1. bare W(110) surface, surface W atom (bonded to 10 W, and to I of the adsorbate; level with the adsorbate-free surface's top heavy atom; one of 2 alike) beside reacted HI (split into I (on W) and H (on W)), surface coverage 0.88 nm⁻²: PBEsol ΔSCF on r2SCAN+rVV10 geometries (remark: its lab check passed, but had no case like this; other products may be lower) W 4f7/2 binding energy (referenced to the Fermi level, calibrated to one measured line) 31.18 eV, W 4f7/2 BE shift from the substrate signal -0.21 eV
2. beta-gallium oxide, Ag replacing Ga (Ag_{Ga}), charge -1, spin 1/2, on the Ga site with 6 O at a mean 2.00 Å, about C1 symmetry, nucleus: O with 3 Ga at 1.85 to 2.07 Å and 1 Ag at 2.14 Å, 2.14 Å from the atom with the most spin: r2SCAN on HSE06 geometries (remark: in a test radical the isotropic part was over 25% off the all-electron value) isotropic part of the ¹⁷O hyperfine tensor -59.1 MHz, anisotropic part b of the ¹⁷O hyperfine interaction (A∥ = a_iso + 2b) -22.8 MHz
3. wurtzite AlN (P63mc), Sc on Al's site next to a vacancy of N, charge -1, spin 1, about Cs symmetry, nucleus: Al with 4 N at 1.86 to 1.93 Å, 3.05 Å from the atom with the most spin: DD-PBE0 on HSE06 geometries (remark: the isotropic part lacks core polarization) isotropic ²⁷Al HFCC -4.94 MHz, ²⁷Al dipolar hyperfine coupling b (A∥ = a_iso + 2b) 1.29 MHz
4. amorphous indium-gallium oxide (3:1 In:Ga), In atom (bonded to 6 O and 1 H; to 6 O without the defect; 1.93 Å from the defect) at interstitial H (charge -1; as H on metal; nearest metals In at 1.8 Å, In at 1.9 Å, In at 2.9 Å, In at 3.2 Å and In at 3.3 Å): LAK on r2SCAN geometries (remark: such values missed their lab check, which had only other elements; a learned potential made the glass; usually not the lowest form at this charge) indium-115 quadrupolar coupling C_Q 64 MHz
5. first intermediate in the aqueous cleavage of the Si-N bond of SiCl(OH)2-NHSiH3 (a cluster model of nitride with leftover Cl) by OH⁻ with N(CH3)4⁺, 3 further explicit waters, etchant at 1 mol/L, its parts already together, associative path; at this point: adduct: B3LYP-D4/C-PCM Si–N distance to the leaving group 1.721 angstrom
6. monoclinic hafnium oxide, Pb replacing Hf (Pb_{Hf}), charge +1, spin 1/2, about C1 symmetry, nucleus: O with 3 Hf at 2.05 to 2.13 Å, 2.66 Å from the atom with the most spin: HSE06 isotropic part of the ¹⁷O hyperfine tensor -3.86 MHz, anisotropic part b of the ¹⁷O hyperfine interaction (A∥ = a_iso + 2b) -6.37 MHz, spin density integrated over the atom's Voronoi cell 0.035 electrons, s contribution to the site's PAW-sphere spin magnetisation 0.001 electrons, spin-up minus spin-down p occupation in the atom's PAW sphere 0.032 electrons
7. the intermediate in the aqueous cleavage of the Si-N bond of Si(NH2)3-NH2 (a cluster model of silicon nitride) by H3PO4, no further explicit waters, etchant at 1 mol/L, associative path; at this point: adduct: B3LYP-D4/C-PCM Si–N distance to the leaving group 1.957 angstrom, length of the new Si-O bond 1.695 angstrom, ∠(new bond, bond to LG) 90 °
8. GaN (wurtzite), Be content 25% and Ge content 25% of cation sites, zero stress, one Ga24Be12Ge12N48 SQS supercell, coherent switching path through the planar layered-hexagonal structure: r2SCAN+rVV10 (remark: this method missed its lab check; real films switch at far lower fields) Ec,int from the path's maximum slope, forward direction 38.8 MV/cm, intrinsic coercive field for backward switching, from the steepest slope of the energy path 39.5 MV/cm
9. Rh(CH2CHCH2)3* → Rh(CH2CHCH2)2* + CH2CHCH2* on Rh(100): harmonic transition-state theory on r2SCAN+rVV10//rev-vdW-DF2 (remark: the same calculation in rev-vdW-DF2 missed its lab check on barriers; a bond is so stretched that an adsorbate may be little more than its pieces; the path may not begin at the reactant's pose; it probably has a faster way to split; the saddle is mainly another motion than the bond's breaking) log10(k1/s⁻¹), forward step, T = 200 °C 13.0, log10(k1/s⁻¹), forward step, T = 300 °C 13.1, log10(k1/s⁻¹), forward step, T = 400 °C 13.1
10. H-decorated V_N near the interface between SiO2 and the polar GaN surfaces, depth 3.9 Å in the GaN, Ga-polar (0001) face against SiO2, interface 1: HSE06 (remark: one site in one model) total spin magnetic moment (q = 0) 0.00 Bohr magnetons, d_min of the H atom (bond to Ga, q = 0) 1.657 angstrom, intrinsic atomic orbital (IAO) partial charge of H in charge state 0 -0.18 e
11. Cu3Al (Pmmn), freestanding 1.34-nm-thick (001)-oriented thin film, a shorter than b, 12 atomic layers, Al/Cu-terminated on both faces, cut 0.77 Å above the next Cu layer: r²SCAN (remark: not checked against measurements) energy ΔE above the bulk crystalline phase (T = 0 K) 0.161 eV per atom, excess energy normalized by the nominal surface area at 0 K 1.44 J m-2
12. bare amorphous Al2O3, one impact of a neutral 25 eV Ar atom, incident along the normal, aimed at a point 0.1 Å from the highest Al atom, on a line that passes 0.10 Å from Al 0.5 Å below the top and 1.69 Å from O at the top, slab at 0 K: r2SCAN molecular dynamics (remark: one trajectory, not a mean; a learned potential made the glass) maximum depth d_max of Ar below the topmost host atom (negative above it) -0.66 angstrom, minimum projectile–Al distance along the trajectory 1.48 angstrom, minimum projectile–O distance along the trajectory 2.06 angstrom, maximum recoil energy of any Al target atom 15.64 eV, maximum recoil energy of any O target atom 5.04 eV